Computed values

| Formula | Space group | Case | Functional | Remark | Result |
|---|---|---|---|---|---|
| molybdenite (molybdenum(IV) sulfide) | P63/mmc | H-Ti pair (H_i–Ti_Mo), 2H phase, experimental lattice parameters, -1 charge state, Cs symmetry | r2SCAN meta-GGA | the structure may be metastable in r2SCAN | d(H–S) at the defect 1.355 Å; net integrated spin magnetization 0 μB |
| [WF3(OH)(H2O)2] species in an aqueous medium | - | octahedral, spin multiplicity 3 | ωB97M-V/SMD//B3LYP-D4 with no outer waters | - | IAO charge on W 1.87 e; IAO charge per coordinated F (avg.) -0.61 e; mean net charge per inner-sphere water molecule in the intrinsic atomic orbital basis 0.19 e; net charge of the coordinated OH group in the intrinsic atomic orbital basis -0.40 e; IAO partial charge of the most positively charged hydrogen atom 0.447 e; spin density condensed to the tungsten atom 1.82 |
| hydroxylated anatase TiO2(001), with 4.7 terminal OH per nm² | - | O atom (bonded to H and O; donating an H bond to O) of intact adsorbed H2O2, coverage 0.78 per nm² | r²SCAN ΔSCF on r²SCAN+rVV10 geometries | not checked against measurements; the real surface's full reconstruction is left out | initial-state O 1s core-level shift vs. O bonded to H and O in gas-phase H2O2 0.86 eV |
| In-Ga-O in the amorphous phase (In:Ga at. ratio 1:1) | - | Ga atom (bonded to 4 O and 1 H; to 5 O without the defect; 2.08 Å from the defect) at an O vacancy with one H 3.0 Å away (charge +1; as H on metal; the missing O was bonded to 2 In and 2 Ga; the metals nearest to the vacant site are In at 2.2 Å, Ga at 2.4 Å, Ga at 2.4 Å, In at 2.8 Å and Ga at 3.4 Å) | LAK on r²SCAN geometries | such values missed their lab check; a learned potential made the glass | ⁷¹Ga C_Q 22.0 MHz |